DFT results

TaNbIr2 [P4/mmm], +1.6% biaxial strain in the (001) plane
functional: MACE-MPA-0 (machine-learned potential)
strain energy E$_s$: 12.09 meV atom⁻¹
direction-averaged in-plane stress σ$_{ip}$ (positive for tension): 7.336 GPa

ordered Mg$_{0.5}$Cd$_{0.5}$S$_{0.75}$Se$_{0.25}$ [P3m1]
functional: SevenNet-l3i5 (machine-learned potential)
E$_{form}$: -1.0 eV per atom